We ran r2SCAN+rVV10 on CsLuFeSe3 (P21/m) and found that its average Bader volume of Cs is 37.1 Å^3, its average Bader volume of Lu is 14.4 Å^3, its average Bader volume of Fe is 13.4 Å^3 and its average Bader volume of Se is 35.8 Å^3.
We ran r²SCAN on PdIn2 (Fddd, orthorhombic) and found that its average Bader volume of Pd is 19.3 Å^3 and its average Bader volume of In is 21.1 Å^3.
We ran r2SCAN+U on BaCo(SeO3)2 (C2/c, monoclinic) and found that its average Bader volume of Ba is 25.1 Å^3, its average Bader volume of Co is 11.3 Å^3, its average Bader volume of Se is 15.4 Å^3 and its average Bader volume of O is 16.2 Å^3.
We ran r2SCAN+U on MgCrF5 (P21/c, monoclinic) and found that its average Bader volume of Mg is 4.8 Å^3, its average Bader volume of Cr is 7.5 Å^3 and its average Bader volume of F is 14.1 Å^3.
When VMoO5 (vanadyl molybdate) (Cm, monoclinic) is calculated with r2SCAN+U, the average Bader volume of V is 7.3 Å^3, the average Bader volume of Mo is 8.9 Å^3 and the average Bader volume of O is 13.7 Å^3.
We ran r²SCAN on ScCo6Sn6 (P6/mmm) and found that its average Bader volume of Sc is 11.8 Å^3, its average Bader volume of Co is 13.3 Å^3 and its average Bader volume of Sn is 20.1 Å^3.
When Pt6Cu5 (P-1) is calculated with r²SCAN, the average Bader volume of Pt is 16.4 Å^3 and the average Bader volume of Cu is 10.5 Å^3.
When Y2MgHfO6 (P21/c) is calculated with r²SCAN, the average Bader volume of Y is 12.4 Å^3, the average Bader volume of Mg is 4.6 Å^3, the average Bader volume of Hf is 9.6 Å^3 and the average Bader volume of O is 13.7 Å^3.
We ran r²SCAN on Ti2MnCu (P4/mmm, tetragonal) and found that its average Bader volume of Ti is 11.2 Å^3, its average Bader volume of Mn is 17.7 Å^3 and its average Bader volume of Cu is 17.4 Å^3.
When Fe2Si3 (P-3m1, trigonal) is calculated with r²SCAN, the average Bader volume of Fe is 11.5 Å^3 and the average Bader volume of Si is 11.7 Å^3.
When AuV2O6 (P-1, triclinic) is calculated with r2SCAN+U, the average Bader volume of Au is 18.2 Å^3, the average Bader volume of V is 7.2 Å^3 and the average Bader volume of O is 14.8 Å^3.
We ran r²SCAN on MgPd6Sb2 (C2/m) and found that its average Bader volume of Mg is 5.4 Å^3, its average Bader volume of Pd is 17.6 Å^3 and its average Bader volume of Sb is 18.7 Å^3.
When Ca3Pd2Ga2 (Pbcm, orthorhombic) is calculated with r²SCAN, the average Bader volume of Ca is 15.1 Å^3, the average Bader volume of Pd is 28.4 Å^3 and the average Bader volume of Ga is 28.0 Å^3.
When AgAuSn6 (R-3, rhombohedral) is calculated with r²SCAN, the average Bader volume of Ag is 22.5 Å^3, the average Bader volume of Au is 25.9 Å^3 and the average Bader volume of Sn is 25.9 Å^3.
We ran r²SCAN on Sc6PdAu5 (Cmmm) and found that its average Bader volume of Sc is 11.0 Å^3, its average Bader volume of Pd is 24.7 Å^3 and its average Bader volume of Au is 27.9 Å^3.
We ran r²SCAN on Ta6Mn7 (R-3m) and found that its average Bader volume of Ta is 16.7 Å^3 and its average Bader volume of Mn is 13.4 Å^3.
We ran r²SCAN on Cu2Cr3HfS8 (Pmna, orthorhombic) and found that its average Bader volume of Cu is 13.5 Å^3, its average Bader volume of Cr is 9.6 Å^3, its average Bader volume of Hf is 12.0 Å^3 and its average Bader volume of S is 22.7 Å^3.
We ran r2SCAN+rVV10 on BaSrNiCu (R3m, rhombohedral) and found that its average Bader volume of Ba is 39.4 Å^3, its average Bader volume of Sr is 38.3 Å^3, its average Bader volume of Ni is 24.3 Å^3 and its average Bader volume of Cu is 23.2 Å^3.
We ran r²SCAN on keatite (silica) (P43212, tetragonal) and found that its average Bader volume of Si is 2.7 Å^3 and its average Bader volume of O is 19.0 Å^3.
We ran r²SCAN on NbVCo (Imma, orthorhombic) and found that its average Bader volume of Nb is 15.3 Å^3, its average Bader volume of V is 11.4 Å^3 and its average Bader volume of Co is 14.6 Å^3.
When SrNb6Sn6 (P6/mmm) is calculated with r²SCAN, the average Bader volume of Sr is 17.6 Å^3, the average Bader volume of Nb is 18.0 Å^3 and the average Bader volume of Sn is 26.6 Å^3.
We ran r2SCAN+rVV10 on PbSiTe3 (C2/m, monoclinic) and found that its average Bader volume of Pb is 32.6 Å^3, its average Bader volume of Si is 15.9 Å^3 and its average Bader volume of Te is 40.9 Å^3.
We ran r2SCAN+rVV10 on Rb2PbBr4 (Pbam, orthorhombic) and found that its average Bader volume of Rb is 28.2 Å^3, its average Bader volume of Pb is 26.0 Å^3 and its average Bader volume of Br is 42.4 Å^3.
We ran r²SCAN on TlNbO(P2O7) (P21/c, monoclinic) and found that its average Bader volume of Tl is 30.8 Å^3, its average Bader volume of Nb is 9.2 Å^3, its average Bader volume of P is 2.8 Å^3 and its average Bader volume of O is 16.4 Å^3.
We ran r²SCAN on CaCm(PO4)2 (P-1, triclinic) and found that its average Bader volume of Ca is 11.6 Å^3, its mean atomic basin volume of curium from Bader analysis is 15.7 Å^3, its average Bader volume of P is 2.7 Å^3 and its average Bader volume of O is 13.7 Å^3.
We ran r2SCAN+rVV10 on Rb5HCl4 (Immm, orthorhombic) and found that its average Bader volume of Rb is 29.8 Å^3, its average Bader volume of H is 25.6 Å^3 and its average Bader volume of Cl is 39.4 Å^3.
When FrCuCrTe3 (P21/m, monoclinic) is calculated with r2SCAN+rVV10, the average Bader volume of Fr is 43.0 Å^3, the average Bader volume of Cu is 14.6 Å^3, the average Bader volume of Cr is 12.1 Å^3 and the average Bader volume of Te is 38.9 Å^3.
We ran r2SCAN+rVV10 on CePdBi (F-43m, cubic) and found that its average Bader volume of Ce is 22.2 Å^3, its average Bader volume of Pd is 23.0 Å^3 and its average Bader volume of Bi is 34.4 Å^3.
When BaSr2AsN (P4/mmm) is calculated with r2SCAN+rVV10, the average Bader volume of Ba is 27.4 Å^3, the average Bader volume of Sr is 20.9 Å^3, the average Bader volume of As is 50.8 Å^3 and the average Bader volume of N is 19.4 Å^3.
When HoMn6Ge6 (P6/mmm) is calculated with r²SCAN, the average Bader volume of Ho is 14.7 Å^3, the average Bader volume of Mn is 11.7 Å^3 and the average Bader volume of Ge is 17.2 Å^3.
We ran r²SCAN on Mg6Pt5Ag (P2/m, monoclinic) and found that its average Bader volume of Mg is 5.3 Å^3, its average Bader volume of Pt is 27.2 Å^3 and its average Bader volume of Ag is 22.1 Å^3.
We ran r²SCAN on Ag3PdF6 (P21/c, monoclinic) and found that its average Bader volume of Ag is 18.5 Å^3, its average Bader volume of Pd is 12.4 Å^3 and its average Bader volume of F is 12.7 Å^3.